Calculated properties

crystal & symmetry & method & remark & B/G & longitudinal sound velocity [km s⁻¹] & v$_{t}$ [km s⁻¹] & average sound velocity [km s⁻¹] & Θ$_{D}$ [K] & minimum lattice contribution to the thermal conductivity [W m-1 K-1] \\
\hline
GdMoB$_{4}$ & Pbam, No. 55 & r2SCAN & - & 1.10 & 7.92 & 5.08 & 5.58 & 753 & 2.1 \\
Co$_{2}$Fe$_{3}$Sb(PO$_{4}$)$_{6}$ & P1, No. 1 & r²SCAN+U & - & 2.46 & 7.72 & 3.97 & 4.44 & 575 & 1.6 \\
WCo$_{3}$Al$_{2}$ & P4/mmm, No. 123 & r2SCAN & metallic, and in good metals electrons carry most of the heat & 1.38 & 6.07 & 3.68 & 4.07 & 529 & 1.4 \\
Sc$_{5}$AgIn$_{6}$ & Immm, No. 71 & r2SCAN & metallic, and in good metals electrons carry most of the heat & 1.89 & 4.34 & 2.42 & 2.69 & 286 & 0.65 \\